Computed values

LC-ωPBE-D3(BJ)/SMD//B3LYP-D4 with no outer waters run on the aqueous conversion of [Sc(C4H4O6)(H2O)4]⁺ (pentagonal bipyramidal, singlet, ligand bound by 1 alcohol OH and 2 carboxyl O, protonated at alcohol O and coordinated alcohol O) to [Sc(C4H4O6)(H2O)5]⁺ (square antiprismatic, singlet, ligand bound by 1 alcohol OH and 2 carboxyl O, protonated at alcohol O and coordinated alcohol O), balanced by liquid water; ligand, in any protonation state: L-tartrate (remark: not checked against measurements) finished: standard Gibbs energy change (ΔG°, 25 °C) = 20.5 kJ mol⁻¹
scalar-relativistic r2SCAN run on isolated Mn⁰–Os⁰ atom pair, lowest electronic state found, unrestricted calculation (remark: spin-contaminated, so the true ground state's may differ) finished: net unpaired electron count at an internuclear distance of 2 Å = 3
r2SCAN meta-GGA run on F on O's site in amorphous InGaZnO4, charge -1, as a fluoride ion, with two electrons trapped near it, with F bonded to In at 2.26 Å, In at 2.27 Å, In at 2.43 Å (remark: a learned potential made the glass; in a larger cell the conduction band may take its electrons) finished: highest defect-mode frequency in the harmonic, fixed-host approximation = 313 cm-1, net atomic charge of that F from Bader analysis = -0.81 e
scalar-relativistic ωB97M-V run on an isolated pair of neutral W and Re atoms, lowest electronic state found, relative to the separate atoms (remark: not checked against measurements) finished: potential energy of interaction with the atoms 1 Å apart = 269.7 eV
LAK ΔSCF on r2SCAN geometries run on amorphous In-Ga-Zn oxide (In:Ga:Zn = 3:1:2), Zn atom (neighbours O at 1.93, 1.95 and 2.04 Å; H at 1.63 Å; nearest metal Zn at 2.88 Å; 1.63 Å from the defect) at an O vacancy holding one H (charge -1; as H on metal; the missing O was bonded to 2 In, 1 Ga and 1 Zn; nearest metals Zn at 1.9 Å, Ga at 2.0 Å, In at 2.1 Å, In at 2.4 Å and Ga at 3.4 Å) (remark: not checked against measurements; a learned potential made the glass; it may ionize in a larger cell; metals trap two of the electrons, and in HSE06 such forms are almost never as stable as charge +1; without the cell's charged background, about 0.2 eV higher per unit of positive charge) finished: core-electron binding energy shift ΔCEBE of Zn 2p from the Zn mean in the defect-free film = 0.49 eV
rev-vdW-DF2 run on Ta_n cluster (n = 3) adsorbed on a 1T-phase HfS2 monolayer, non-reacted adsorption configuration (remark: the same calculation in r2SCAN+rVV10 missed its lab check; a much lower form may have been missed; rests on an intact structure that is metastable against reacting with the surface) finished: energy of the heaped or upright form less the flat-lying form = 0.13 eV
ωB97M-V//ωB97X-D3(BJ) run on the gas-phase dissociative electron attachment e⁻ + WO2(OMe) → WO2 + OCH3⁻ (remark: not checked against measurements; spin-contaminated) finished: thermochemical threshold at 0 K = 3.39 eV
r2SCAN meta-GGA run on non-crystalline In–Ga–Zn oxide with [In]:[Ga]:[Zn] = 2:1:2, Zn atom (bonded to 4 O at 1.95 to 2.03 Å), pristine, quenched model 4 (remark: such values missed their lab check; a learned potential made the glass) finished: C_Q (e²qQ/h) of ⁶⁷Zn = -17.7 MHz, asymmetry η_Q of the quadrupole coupling tensor = 0.22